We ran DFT (r2SCAN) on Y2NbO5 (P212121, #19) (remark: the magnetic order is undecided) and found that its net spin moment is 0.1 μB/atom.
We ran r2SCAN+rVV10 on NiHf2GeTe5 (R-3m, #166) and found that its net spin moment is 0.0 μB/atom.
We ran DFT (r2SCAN) on AgCu2O4 (I41/a, #88) (remark: the magnetic order is undecided) and found that its net spin moment is 0.1 μB/atom.
When Ni2InGaO5 (P1, #1) is calculated with r2SCAN+U (remark: the magnetic order is undecided), the net spin moment is 0.0 μB/atom.
We ran DFT (r2SCAN) on AuAsO3 (Pnna, #52) and found that its net spin moment is 0.0 μB/atom.
We ran DFT (r2SCAN) on BaAu2NbS4 (I4/mmm, #139) and found that its net spin moment is 0.0 μB/atom.
We ran DFT (r2SCAN) on Zn5O4 (P-4m2, #115) and found that its net spin moment is 0.0 μB/atom.
When scandium orthoaluminate (P63cm, #185) is calculated with r2SCAN+U, the net spin moment is 0.0 μB/atom.